First-principles data

monoclinic intermetallic PdNi (C2/m) was studied in GGA-PBE, where its formation energy from the elements equals 0.03 eV/atom.